First-principles data

With DFT-r2SCAN, we obtain for Y4GeSe2S (space group P2/m, No. 10) a spectral position of the reflectivity minimum of 720 nm and a reflectivity at the bottom of the spectral dip of 21 %.
With DFT-r2SCAN, we obtain for SnAgPr (space group P63mc, No. 186) a spectral position of the reflectivity minimum of 400 nm and a reflectivity at the bottom of the spectral dip of 45 %.
Calculations on Ir7Lu4Ge6 (space group Im-3m, No. 229) with DFT-r2SCAN yield a spectral position of the reflectivity minimum of 400 nm and a reflectivity at the bottom of the spectral dip of 48 %.
With DFT-r2SCAN, we obtain for LaIrPdGa2 (space group P4/nmm) a spectral position of the reflectivity minimum of 500 nm and a reflectivity at the bottom of the spectral dip of 47 %.
Calculations on ordered Mg0.5Zn0.5PdAl (space group P-3m1, No. 164) with DFT-r2SCAN yield a spectral position of the reflectivity minimum of 600 nm and a reflectivity at the bottom of the spectral dip of 59 %.
With DFT-r2SCAN, we obtain for AlPd6Ti (space group P4/mmm, No. 123) a spectral position of the reflectivity minimum of 400 nm and a reflectivity at the bottom of the spectral dip of 60 %.
Calculations on Al4Ag (space group Immm, No. 71) with DFT-r2SCAN yield a spectral position of the reflectivity minimum of 610 nm and a reflectivity at the bottom of the spectral dip of 79 %.
With DFT-r2SCAN, we obtain for YRhAg2 (space group P4/mmm) a spectral position of the reflectivity minimum of 440 nm and a reflectivity at the bottom of the spectral dip of 52 %.
Calculations on GaFeCu2 (space group P4/mmm, No. 123) with DFT-r2SCAN yield a spectral position of the reflectivity minimum of 550 nm and a reflectivity at the bottom of the spectral dip of 63 %.
Calculations on La2SrTe3 (space group Immm, No. 71) with r2SCAN+rVV10 yield a spectral position of the reflectivity minimum of 540 nm and a reflectivity at the bottom of the spectral dip of 9 %.
Calculations on Rh4Cr (space group I4/m, No. 87) with DFT-r2SCAN yield a spectral position of the reflectivity minimum of 500 nm and a reflectivity at the bottom of the spectral dip of 72 %.
With DFT-r2SCAN, we obtain for IrNiHf (space group P63/mmc, No. 194) a spectral position of the reflectivity minimum of 430 nm and a reflectivity at the bottom of the spectral dip of 44 %.
Calculations on RhRuZrSc (space group P4mm, No. 99) with DFT-r2SCAN yield a spectral position of the reflectivity minimum of 440 nm and a reflectivity at the bottom of the spectral dip of 41 %.
With DFT-r2SCAN, we obtain for C15 Co2Lu a spectral position of the reflectivity minimum of 400 nm and a reflectivity at the bottom of the spectral dip of 49 %.
Calculations on AgSn3Se6 (space group R3) with r2SCAN+rVV10 yield a spectral position of the reflectivity minimum of 390 nm and a reflectivity at the bottom of the spectral dip of 29 %.
Calculations on PdSe (space group P42/mmc, No. 131) with DFT-r2SCAN yield a spectral position of the reflectivity minimum of 460 nm and a reflectivity at the bottom of the spectral dip of 41 %.
With DFT-r2SCAN, we obtain for Au2Pd6Zr (space group P42/mnm, No. 136) a spectral position of the reflectivity minimum of 480 nm and a reflectivity at the bottom of the spectral dip of 51 %.
With DFT-r2SCAN, we obtain for Zn8Si (space group I4/mmm, No. 139) a spectral position of the reflectivity minimum of 460 nm and a reflectivity at the bottom of the spectral dip of 77 %.
With DFT-r2SCAN, we obtain for In4Ag4Sr3 (space group Immm, No. 71) a spectral position of the reflectivity minimum of 470 nm and a reflectivity at the bottom of the spectral dip of 56 %.
With DFT-r2SCAN, we obtain for Zn23Er6 (space group Fm-3m, No. 225) a spectral position of the reflectivity minimum of 480 nm and a reflectivity at the bottom of the spectral dip of 56 %.
Calculations on In2Rh2Zr (space group P-3m1, No. 164) with DFT-r2SCAN yield a spectral position of the reflectivity minimum of 410 nm and a reflectivity at the bottom of the spectral dip of 44 %.
With DFT-r2SCAN, we obtain for Cu5SiSb (space group P4/mmm, No. 123) a spectral position of the reflectivity minimum of 640 nm and a reflectivity at the bottom of the spectral dip of 33 %.
Calculations on Zn3Sr2Ge (space group Pmm2, No. 25) with DFT-r2SCAN yield a spectral position of the reflectivity minimum of 430 nm and a reflectivity at the bottom of the spectral dip of 28 %.
Calculations on In5Ni2Ca (space group Immm, No. 71) with DFT-r2SCAN yield a spectral position of the reflectivity minimum of 510 nm and a reflectivity at the bottom of the spectral dip of 53 %.
With DFT-r2SCAN, we obtain for InZnAgSc (space group F-43m, No. 216) a spectral position of the reflectivity minimum of 490 nm and a reflectivity at the bottom of the spectral dip of 48 %.
Calculations on Pd6Sr2Sb3 (space group P-62m, No. 189) with DFT-r2SCAN yield a spectral position of the reflectivity minimum of 490 nm and a reflectivity at the bottom of the spectral dip of 52 %.
With DFT-r2SCAN, we obtain for AlGa2Rh3 (space group P4/mmm, No. 123) a spectral position of the reflectivity minimum of 580 nm and a reflectivity at the bottom of the spectral dip of 42 %.
With DFT-r2SCAN, we obtain for ordered RuGa0.5Al0.5 (space group Fm-3m, No. 225) a spectral position of the reflectivity minimum of 570 nm and a reflectivity at the bottom of the spectral dip of 22 %.
With DFT-r2SCAN, we obtain for ZnRuCrNb (space group F-43m, No. 216) a spectral position of the reflectivity minimum of 540 nm and a reflectivity at the bottom of the spectral dip of 50 %.
Calculations on AuCrTi2 (space group P4/mmm, No. 123) with DFT-r2SCAN yield a spectral position of the reflectivity minimum of 620 nm and a reflectivity at the bottom of the spectral dip of 50 %.
Calculations on Y3LaSe4 (space group P63/mmc, No. 194) with r2SCAN+rVV10 yield a spectral position of the reflectivity minimum of 400 nm and a reflectivity at the bottom of the spectral dip of 8 %.
Calculations on Y2Ga6Al (space group P-3m1) with DFT-r2SCAN yield a spectral position of the reflectivity minimum of 440 nm and a reflectivity at the bottom of the spectral dip of 62 %.